r²SCAN+rVV10 gives a gain peak (mostly the O-H stretch of hydrogen-bonded OH bonded to three Ti; the higher in wavenumber of 2 such) in the infrared difference spectrum (after less before, reacting groups only, field normal to the surface, 20 cm-1 line width) of the step O-H* + MoO2Cl2 → O-MoO2Cl* + HCl on TiN(111):O (full layer at next-N sites) with H on 1 in 3 O (computational cell 0.9 nm² in area) (remark: not checked against measurements; an idealized termination; the product may have lower forms) an integrated absorption intensity A gained per cell, as for one IR line of equal height of 9.1 km/mol. DFT-HSE06 gives an interfacial N dangling bond backed by three Al, with F added, in Al2O3/Al0.25Ga0.75N(0001) (interface 2 (Al2O3 on N-polar Al0.25Ga0.75N(000-1)), 1.3 Å into the Al0.25Ga0.75N) (remark: one site in one model; the site was built around H, so may be tight; a lower structure may be missing; not checked against measurements) an Eb(F) at constant q = 0 (vs. free F atom, Eb > 0 means bound) of 2.30 eV and a binding energy (BE) relative to gas-phase atomic F (EF − E_VBM = 0 in Al0.25Ga0.75N, positive means bound) of 1.63 eV. TASK gives an O vacancy near the interface of HfSiO4 on Si(001) (7.1 Å into the amorphous HfSiO4 from interface 1, the upper (001) face of Si against HfSiO4, at a site bonded to 2 Hf + 1 Si) (remark: one site in one model; one charge is only metastable; a nearby site is lower; a lower state of another sort isn't counted; not converged with the cell's size; a lower structure may be missing; the same calculation in HSE06 missed its lab check) an ε(+2/+1) − E_VBM, Si of 1.71 eV. PBE0-D3(BJ)/SMD//B3LYP-D4 predicts that the aqueous cleavage of the Ge-O bond of Ge(GeH3)(OH)2-OGeH3 (a cluster model of germanium's native oxide) by F⁻ (3 additional explicit water molecules, 1 M etchant, associative mechanism) (remark: this method missed its lab check) has a ΔG‡ at 25 °C (maximum rise in G from the reactants or any prior minimum) of 73.8 kJ mol⁻¹ and a log10(k_Eyring/s⁻¹) per bond at 25 °C with 1 mol/L etchant of -0.1. DFT-HSE06 predicts that La_Hf–Al_Hf in hafnia (Pca21) (charge-state-specific ground-state geometry) (remark: not checked against measurements) has a relaxation volume (charge state -2, electron reservoir at the VBM) of 10.1 Å3, a trace of the relaxation volume tensor for q = -2, EF at the CBM of 7.3 Å3, a biaxial strain coefficient of the formation energy ((001) plane, tensile strain positive) in charge state -2, Fermi energy at the valence-band maximum of -171 meV/% and a slope of defect formation energy vs. tensile strain, uniaxial stress along [100], charge -2, Fermi level at the valence band edge of -10 meV/%. r²SCAN+rVV10 gives a free-standing (001) film of 6 cation layers cut from antipolar orthorhombic (Pbca) HfO2 (indexed on a 10.0 × 5.2 × 5.0 Å cell, bare, doped with 1 La for Hf and 1 interstitial H per 52 Å² cell, dopants in the second cation layer) (remark: this method missed its lab check; includes a move of the H to the surface; includes a rearrangement of a face with the dopants in the middle) a segregation energy E_seg relative to the centre of the film (negative if favourable) of -1.103 eV per La. DFT-HSE06 predicts that H_i–Be_Al in aluminum nitride (charge -1, spin 1/2, about Cs symmetry, nucleus: Al with 4 N at 1.90 to 1.92 Å and 1 H at 2.05 Å, 2.05 Å from the atom with the most spin) (remark: this charge is never the stable one) has a spin-up minus spin-down electron count in the atom's Voronoi cell of 0.006 electrons, a s-projected spin magnetization within the atom's PAW sphere of -0.001 electrons, an atomic p spin population ρp (PAW sphere) of -0.001 electrons and a d-projected spin magnetization within the atom's PAW sphere of 0.007 electrons. DFT-HSE06 predicts that interstitial hydrogen in amorphous SnO2 (remark: a learned potential made the glass; not checked against measurements; only 4 of 18 sites gave a value; in r2SCAN it would probably ionise first at some sites; a larger cell would probably lower r2SCAN's barrier at some sites) has a σ of the lowest single-hop energy barrier over sites, metal-bound H → hydroxyl, charge -1 of 0.43 eV. RPBE ΔSCF on r²SCAN+rVV10 geometries predicts that a C atom (in C9H15Pt; bonded to H, 2 C and Pt; one of 3 alike) of the adsorbed product of the step Pt(MeCp)Me3 → C9H15Pt* + H* (Pt(MeCp)Me3 dissociates at a C-H bond of the ring's methyl) on (111) surface of iridium with 25% of its fcc hollows occupied by oxygen in a 2×2 superstructure (coverage = 0.98/nm2) (remark: not checked against measurements; the product may have lower forms) has a core-level C 1s binding-energy shift (relative to C bonded to H, 2 C and Pt in gaseous Pt(MeCp)Me3, C-C 1.43 Å, C-Pt 2.33 Å, after adding the adsorbate-free surface's work function) of 0.10 eV. r²SCAN ΔSCF on r²SCAN+rVV10 geometries predicts that an O atom (in C4H12O4Ti; bonded to C and Ti; accepting an H bond from O) of reacted Ti(OMe)4 (turned into C4H13O5Ti (with OH from the slab, on Si)) on OH/H-terminated Si(100)-(2×1) (one of each per dimer, all OH on the same side of the dimer row) (coverage = 0.85/nm2) (remark: its lab check passed, but had no case like this; the surface is metastable, as it has a lower form; other products may be lower) has an EB(O 1s) (adsorbate-free surface E_vac = 0, calibrated to one experimental line) of 535.67 eV. harmonic transition-state theory on rev-vdW-DF2 gives the reaction Mo(N(CH3)2)4* → Mo(N(CH3)2)3* + N(CH3)2* on Si-terminated tetragonal MoSi2(112) precovered with 3.6 N(CH3)2 per nm² (slab area 1.65 × 10⁻¹⁴ cm² per cell) (remark: this method missed its lab check on clean surfaces' barriers; may be too fast, as any rise to the separated fragments isn't counted) a log10(k1/s⁻¹), forward step, T = 200 °C of -4.2, a log10(k1/s⁻¹), forward step, T = 300 °C of -1.5, a log10(k1/s⁻¹), forward step, T = 400 °C of 0.4 and a log10 of the reactive uptake coefficient at 300 °C, excluding site blocking by the layer of -14.1. harmonic transition-state theory on optB88-vdW//rev-vdW-DF2 predicts that the step in which adsorbed Ru(CH3)Cl(CO)3 and adsorbed H react to give adsorbed RuCl(CO)3 and adsorbed CH4 on Al/Ru-terminated RuAl(110) (remark: the same calculation in rev-vdW-DF2 missed its lab check on barriers; a much lower path may exist) has a log10 k_fwd (s⁻¹ per site, unit coverages) at 200 °C of -3.9, a log10 k_fwd (s⁻¹ per site, unit coverages) at 300 °C of -0.7, a log10 k_fwd (s⁻¹ per site, unit coverages) at 400 °C of 1.5 and a log10 of the reverse rate constant in s⁻¹ at 300 °C, per site at unit coverages of -2.0.